Simulation summary

clean (001) surface of C54-type TiSi<sub>2</sub>, reaction HfCp(NMe2)3 → Hf(C5H5)(NMe2)2* + NMe2* (HfCp(NMe2)3 = (cyclopentadienyl)tris(dimethylamido)hafnium), A = 1.57 nm² per cell
functional: r2SCAN+rVV10
remark: other bonds change too; the slab has a lower form
Hf–N separation at the saddle point for the bond that breaks: 3.75 angstrom
lower limit on the imaginary-mode wavenumber at the TS: 164 cm⁻¹
ZPE correction to E<sub>TS</sub> (reference: separated reactants): 0.07 eV

Mo(110) clean surface, reaction Hf(NMe2)4 → Hf(NMe2)3* + NMe2* (dissociative adsorption), A = 1.12 nm² per surface cell
functional: r2SCAN+rVV10
remark: the saddle covers only a later part of the step
R(Hf-N) in the transition-state geometry, bond broken: 2.88 angstrom
lower bound on ν‡ (imaginary mode, absolute value): 41 cm⁻¹